{"compound": "InCrTe3", "space_group": "R3c", "method": "r2SCAN+rVV10", "atomic volume [Å³/atom]": 28.4}
{"compound": "hexagonal Hf3N2S", "space_group": "P-6m2", "system": "wavelength: 633, thickness: 10", "method": "r2SCAN meta-GGA", "lowest plasma energy Ep over electric-field directions [eV]": 2.57, "width of the transparency window above the lowest plasmon [eV]": 0.00, "reflectivity at 633 nm [%]": 60, "LSPR quality factor −ε′/ε″ (λ = 633 nm)": 0.06, "L* colour parameter": 82, "a* value": -3}